Q: What does rev-vdW-DF2 give for the reaction Ru(CH2CHCHCH2)(PhEt)* → Ru(CH2CHCHCH)(PhEt)* + H* on Ru(0001) (PhEt: ethylbenzene)?
A: The net Bader charge on the adsorbate in the transition state is -0.54 e and the zero-point correction to the forward barrier is -0.15 eV.

Q: What does rev-vdW-DF2 give for the surface reaction Ir(CH₂CHCH₂)₂_ads → Ir(CH₂CHCH₂)(CH₂CHCH)_ads + H_ads on single-crystal Ir(111)?
A: The net Bader charge on the adsorbate in the transition state is -0.13 e.